{"compound": "Rb2MnI6", "space_group": "Fm-3m", "system": "(111) surface, 19.2 Å film", "method": "HSE06", "work function [eV]": 6.0}
{"compound": "RhCo", "space_group": "P4/mmm", "system": "(101) surface, 10.5 Å film", "method": "r²SCAN", "work function [eV]": 4.9}
{"compound": "Pd₂AuIn₂ intermetallic", "space_group": "P4/mbm, #127", "system": "(100) surface, 3.7 Å thick", "method": "WC", "work function [eV]": 4.4}
{"compound": "U₂SbN₂(101) slab", "space_group": "I4/mmm, #139", "system": "10.9 Å thick", "method": "PBEsol", "work function [eV]": 2.4}
{"compound": "Ta₈V intermetallic", "space_group": "I4/mmm, #139", "system": "(110) surface, 13.8 Å thick", "method": "HSE06", "work function [eV]": 4.9}
{"compound": "Mg₂IrZn₂ intermetallic", "space_group": "C2/c, #15", "system": "(110) surface, 8.5 Å thick", "method": "r2SCAN-L", "work function [eV]": 3.7}
{"compound": "PdAu₈ intermetallic", "system": "(110) surface slab, approximately 12 Å thick, {100} in cubic notation", "method": "PBEsol", "work function [eV]": 5.3}
{"compound": "hafnium palladium hydride (Hf₂PdH₂)", "space_group": "I4/mmm, #139", "system": "(101) surface, 9.2 Å thick", "method": "rMS-RPBEl", "work function [eV]": 3.4}
{"compound": "Y₃RhPd₂In₂Sn(010) slab", "space_group": "Amm2, #38", "system": "6.6 Å thick", "method": "HSE12s", "work function [eV]": 3.2}
{"compound": "CaRhBi₂ intermetallic", "space_group": "P4/nmm, #129", "system": "(101) surface, 8.2 Å thick", "method": "PBEsol", "work function [eV]": 4.0}
{"compound": "tantalum manganese germanide (TaMnGe)", "space_group": "P-62m, #189", "system": "(10-10) surface, 5.6 Å thick", "method": "r²SCAN", "remark": "doubtful", "work function [eV]": 4.3}
{"compound": "ordered SnS₁.₅Te₀.₅", "system": "phosphorus substituting for sulfur (P_S) (site 2 of 3) in a sheet, 1 out of 18", "method": "r2SCAN+SOC", "remark": "doubtful", "work function [eV]": 5.3}
{"compound": "Ti5In", "space_group": "P-62m", "system": "(10-10) surface, 8.7 Å film", "method": "r²SCAN", "work function [eV]": 3.1}
{"compound": "LaRhNiSnAs(100) slab", "space_group": "P4/nmm, #129", "system": "4.3 Å thick", "method": "r2SCAN+rVV10", "work function [eV]": 4.0}
{"compound": "PtNi₃ intermetallic", "space_group": "R-3m, #166", "system": "(11-20) surface, 5.2 Å thick", "method": "HSE06", "remark": "doubtful", "work function [eV]": 4.3}
{"compound": "Ta₅Mo₂ intermetallic", "system": "(001) surface slab, around 14 Å thick, {310} surface in the parent cubic setting, substitutional Hf on the outermost Ta sites", "method": "LDA", "work function [eV]": 3.1}
{"compound": "NiAuSn₄ intermetallic", "space_group": "P2₁/c, #14", "system": "(001) surface, 13.2 Å thick", "method": "HSE06", "work function [eV]": 4.4}
{"compound": "La₄N₂O", "system": "(11-20) surface slab, slab thickness of about 9 Å, indexed in the ordered cell, La atoms nearest the surface replaced with Gd", "method": "r²SCAN", "remark": "doubtful: the cell isn't fully relaxed", "work function [eV]": 2.7}
{"compound": "PdNi₃GeSi(11-20) slab", "space_group": "P3m1, #156", "system": "5.9 Å thick", "method": "PBEsol", "work function [eV]": 4.9}
{"compound": "Ni₄Cu₅ intermetallic", "space_group": "I4/mmm, #139", "system": "(110) surface, 10.5 Å thick", "method": "r²SCAN", "work function [eV]": 4.7}
{"compound": "ScHfIrPd", "space_group": "F-43m", "system": "(110) surface, 4.6 Å film", "method": "MVS", "work function [eV]": 3.7}
{"compound": "ordered LaIn₀.₅Ga₀.₅(110) slab", "space_group": "Fm-3m, #225", "system": "16.2 Å thick", "method": "HSE12", "work function [eV]": 3.0}
{"compound": "Mg₃PdIn intermetallic", "system": "(001) surface slab, slab thickness of about 9 Å, indexed in the ordered cell, In atoms nearest the surface replaced with Sn", "method": "r²SCAN", "remark": "doubtful", "work function [eV]": 4.1}
{"compound": "tantalum sulfide (TaS₂)", "system": "two-dimensional crystal", "method": "vdW-DF-cx", "remark": "doubtful: the cell's symmetry or starting geometry may have kept it from a lower structure", "work function [eV]": 6.1}